Simulation summary

Compound  Space group  Case  Theory  Result
Cu1 Ga1 V1  Cmcm  spin-paired calculation  r²SCAN  D_calc 7.85 g/cm^3; cohesive energy E_c 3.92 eV atom⁻¹; Fermi-level density of states 0.415 per eV per atom
Cd1 K2 N12  C2/m  -  r²SCAN  net magnetization 0.00 Bohr magnetons per atom